* rhombohedral C4 Hf1 Nb2 Ta1(11-20) surface in R3m, 6.3 Å thick film: DFT-PBEsol surface formation energy 3.58 J/m2
* tetragonal Fe1 Hf4 Si1(101) surface in P4/mcc, 8.2 Å thick film: mBEEF (remark: doubtful: it includes the strain energy of another functional's geometry) surface formation energy 1.96 J/m2
* rhombohedral Ag1 Mg1 Sc4 Zn2(11-20) surface in R-3m, 4.8 Å thick film: DFT-HSE06 (remark: doubtful: it includes the strain energy of another functional's geometry) surface formation energy 1.29 J/m2
* rhombohedral Bi2 Cs5 Cu1(10-10) surface in R-3m, 5.6 Å thick film: DFT-PBEsol surface formation energy 0.20 J/m2